LAK on r2SCAN geometries gives a Ga atom (bonded to 4 O at 1.82 to 1.89 Å) (the 3rd highest in coupling of 4 such) in amorphous In-Ga oxide (In:Ga = 1:5) (defect-free, quenched sample 4) (remark: such values missed their lab check; a learned potential made the glass; the sign means little, as η is near 1) a quadrupole coupling C_Q of ⁷¹Ga of 13.5 MHz.